When CdYCsN2 (#16) is calculated with GGA-PBE (remark: doubtful: it includes the strain energy of another functional's geometry), the E_f is -0.21 eV atom⁻¹.